| Compound | System | Theory | Remark | Energy relative to the wurtzite phase [meV per formula unit] |
|---|---|---|---|---|
| Yb-substituted GaN in the rocksalt structure (Yb cation-site fraction 8.33%) | 0 GPa, Ga44Yb4N48 quasirandom supercell, single configuration | r2SCAN+rVV10 | this method missed its lab check | 744.8 |
| Cr-doped layered hexagonal AlN (33.3% of cation sites, layers held flat) | 0 GPa, Al32Cr16N48 quasirandom supercell, single configuration | r2SCAN+rVV10 | not checked against measurements; a structure has almost no gap, so the k-mesh may be too coarse; an electronic state is unsure; sensitive to the k-mesh or electronic state | 22.2 |
| cubic zinc-blende GaN with 41.7% of the cations substituted by Er | 0 GPa, Ga28Er20N48 quasirandom supercell, single configuration | PBEsol | not checked against measurements | 73.9 |
| zb-GaN:Zn,Nb with Zn on 4.17% and Nb on 2.08% of cation sites | 0 GPa, Ga45Zn2NbN48 quasirandom supercell, single configuration | LDA | not checked against measurements | 20.0 |
| cubic zinc-blende AlN with 16.7% of the cations substituted by Y | 0 GPa, Al40Y8N48 quasirandom supercell, single configuration | r2SCAN | not checked against measurements | 81.8 |
| In-substituted AlN in the rocksalt structure (In cation-site fraction 25%) | 0 GPa, Al36In12N48 quasirandom supercell, single configuration | HSE06 on r2SCAN+rVV10 geometries | the same calculation in r2SCAN+rVV10 missed its lab check | 482.3 |
| rock salt AlN with La on 4.17% of the cation sites | stress-free, one quasi-random Al46La2N48 cell | r2SCAN+rVV10 | this method missed its lab check | 429.6 |
| layered hexagonal (held flat) Al0.67Sc0.33N with Mg on 12.5% of the cation sites and compensating vacancies on 4.17% of the N sites | stress-free, one quasi-random Al26Sc16Mg6N46 cell | LDA | not checked against measurements | -17.8 |
| layered hexagonal (held flat) GaN with Li on 8.33% of the cation sites and Nb on 8.33% of the cation sites | stress-free, one quasi-random Ga40Li4Nb4N48 cell | HSE06 on r2SCAN+rVV10 geometries | not checked against measurements | 267.0 |
| layered hexagonal (held flat) Zn0.67Mg0.33O with uncompensated vacancies on 6.25% of the O sites | 0 GPa, Zn32Mg16O45 quasirandom supercell, single configuration | r2SCAN | not checked against measurements | 69.1 |
| GaN:Sc (layered hexagonal, planarity enforced, 50% of all cation sites, alternate (0001) planes doped) | fully relaxed Ga24Sc24N48 supercell | r2SCAN+rVV10 | not checked against measurements | 100.8 |
| (Ca, Hf) co-doped layered hexagonal GaN with 8.33% Ca and 8.33% Hf on the cation sites, layers held flat | 0 GPa, Ga40Ca4Hf4N48 quasirandom supercell, single configuration | LDA | not checked against measurements | 327.0 |
| B-substituted Ga0.75Sc0.25N in the rocksalt structure (B cation-site fraction 12.5%) | 0 GPa, Ga30Sc12B6N48 quasirandom supercell, single configuration | PBEsol | the same calculation in r2SCAN+rVV10 missed its lab check | 402.9 |
| rock-salt AlN co-doped with 33.3 at.% Mg and 16.7 at.% Ta (cation basis) | 0 GPa, Al24Mg16Ta8N48 quasirandom supercell, single configuration | HSE06 on r2SCAN+rVV10 geometries | the same calculation in r2SCAN+rVV10 missed its lab check | 14.0 |
| cubic zinc-blende AlN with 33.3% of the cations substituted by In | 0 GPa, Al32In16N48 quasirandom supercell, single configuration | PBEsol | not checked against measurements | 15.4 |
| Lu-doped layered hexagonal Al0.83Sc0.17N (4.17% of cation sites, layers held flat) | 0 GPa, Al38Sc8Lu2N48 quasirandom supercell, single configuration | PBEsol | not checked against measurements | 110.2 |
| Lu-doped layered hexagonal Al0.83Sc0.17N (2.08% of cation sites, layers held flat) | 0 GPa, Al39Sc8LuN48 quasirandom supercell, single configuration | HSE06 on r2SCAN+rVV10 geometries | not checked against measurements | 140.3 |
| layered hexagonal (held flat) Al0.75Sc0.25N with Zr on 18.8% of the cation sites and compensating vacancies on 6.25% of the cation sites | stress-free, one quasi-random Al24Sc12Zr9N48 cell | r2SCAN+rVV10 | not checked against measurements | 38.1 |
| zb-AlN:B,Y with B on 12.5% and Y on 12.5% of cation sites | 0 GPa, Al36B6Y6N48 quasirandom supercell, single configuration | HSE06 on r2SCAN+rVV10 geometries | not checked against measurements | 55.1 |